- N vacancy near the Si3N4/GaN interface, polar faces of GaN, depth 4.0 Å in a-Si3N4 from interface 2 with the N face (000-1) of GaN, site with 3 Si neighbours, E_F = E_V(GaN), referenced to isolated N2 molecules: HISS (remark: one site in one model; the defect moves or rebonds away from this site; not checked against measurements) formation energy, charge state -1 6.16 eV
- gas-phase dissociative electron attachment e⁻ + InH3(NMe3) → InH2(NMe3) + H⁻: r2SCAN-D4//ωB97X-D3(BJ) (remark: not checked against measurements) thermochemical threshold at 0 K 2.39 eV
- gas-phase reaction AlH2(OMe) → AlH3 + HCHO: r2SCAN-D4//PBE0-D3(BJ) (remark: not checked against measurements) reaction enthalpy at 298 K 231.8 kJ mol⁻¹
- sublimation Ga2(C6H14NO)2(Me)4(s) → Ga2(C6H14NO)2(Me)4(g) (C6H14NO has SMILES CNCC(C)(C)C[O-]), hypothetical molecular crystal built by substitution into the Al analogue's structure, P21/c, 2 f.u. per primitive cell: r2SCAN+rVV10//rev-vdW-DF2 (remark: the same calculation in rev-vdW-DF2 missed its lab check on differences between like compounds) static energy of sublimation ΔE_sub, phonons and molecular vibrations excluded 143.1 kJ mol⁻¹, ΔH_sub(298 K) estimated as ΔE_static − 2RT 138.2 kJ mol⁻¹
- adsorbate-free AlN(11-20), reaction Ge (adatom) + Al (top layer) → Ge (top layer) + Al (adatom) (an adatom's exchange into the top layer), 1.07 nm² slab cell: HSE06-D3(BJ)//r2SCAN+rVV10 (remark: not checked against measurements; a higher saddle may lie on the way) ΔE‡ 2.67 eV, activation energy for the back reaction 1.55 eV
- gaseous MnH(CO)4⁻, doublet, anion of: tetracarbonylhydridomanganese: ωB97X-D3(BJ) lowest net spin N_α − N_β on one CO ligand (Hirshfeld partitioning) 0.00, Hirshfeld spin pop. per CO ligand (max) 0.16
- diamond cubic Si in Fd-3m, Se on Si's site next to a vacancy of Si, net spin 2 μB at charge 0 and 1 μB at charge -1: HISS (remark: the spin is unsure; such barriers missed their lab check, and real ones can be far lower) classical barrier to electron trapping by the defect in charge state 0, from configuration-coordinate curves 0.02 eV, Marcus electron-capture barrier, q = 0 0.03 eV, hole capture barrier from Marcus theory (initial charge state -1) 1.82 eV
- clean (110) facet of Mo, reaction MoCp2H2 → MoH(C5H5)2* + H* (MoCp2H2 = bis(cyclopentadienyl)dihydridomolybdenum) at a full inhibitor layer of acetic acid (bound by AcOH → C2H3O* + O* + ½ H2; 3.9 per nm²), less one molecule per cell,, 1.54 nm² periodic slab, gas held at 10 Pa: transition-state theory on optB88-vdW//r2SCAN+rVV10 (remark: not checked against measurements; a higher saddle may lie on the way; an unconfirmed saddle; the inhibitors move aside, over an unknown barrier; with estimated vibrations) E_a(from adsorbed state, 250 °C) in the Arrhenius rate law 0.92 eV, log10 of the forward rate constant from the adsorbed state (s⁻¹) at 250 °C 4.3, log10 of the rate constant of the reverse reaction in s⁻¹ at 250 °C 7.6, decadic logarithm of the reaction probability per incident molecule at 250 °C -0.7
- zinc blende aluminium antimonide, boron-for-antimony substitution (B_Sb), 1×10²⁰ cm⁻³ of defects in the -2 charge state, neglecting phonon-carrier scattering: HSE06 (partly with r2SCAN force constants) + T-matrix and Boltzmann transport (remark: the same calculation in r2SCAN missed its lab check on dopants that give free carriers; the defect's scattering is probably a little low) κ_lat at 300 K with the defect modeled as a pure force-constant perturbation 37.9 W m-1 K-1
- clean Si(001)-2×1, reaction AsH3(g) → AsH2* + H* (dissociative adsorption; AsH2 goes to the Ga atom and H to the Si atom) at the two atoms of one dimer (bare Si and bare Ga), 2.36 nm² cell: RPBE//r2SCAN+rVV10 (remark: not checked against measurements; the adsorbed state is at another site) ΔE_ads before reaction (negative if bound) -0.37 eV
- surface-bound HCl on aluminum-terminated θ-CuAl2(001): optB88-vdW//rev-vdW-DF2 (remark: the same calculation in rev-vdW-DF2 missed its lab check on binding energies; some starts fell apart, so it may be short-lived) Gibbs free energy change on adsorption (harmonic) at 200 °C and 10 Pa 0.71 eV, Gibbs free energy change on adsorption (harmonic) at 300 °C and 10 Pa 0.90 eV, Gibbs free energy change on adsorption (harmonic) at 400 °C and 10 Pa 1.10 eV
- amorphous In-Ga-Zn oxide (In:Ga:Zn = 4:1:1), In atom (bonded to 5 O; 3.55 Å from the defect) at interstitial H (charge -1; as a hydroxyl; nearest metals Zn at 2.3 Å, In at 2.5 Å, In at 2.6 Å, In at 2.6 Å and In at 2.8 Å): r2SCAN (remark: not checked against measurements; a learned potential made the glass; it may ionize in a larger cell; metals trap two of the electrons, and in HSE06 such forms are almost never as stable as charge +1; without the cell's charged background, about 0.2 eV higher per unit of positive charge; with the core hole its sign may differ) initial-state In 1s binding energy relative to the average for indium in the defect-free film -0.08 eV, initial-state contribution to the In 1s binding energy shift, referenced to the same atom with no defect present -0.05 eV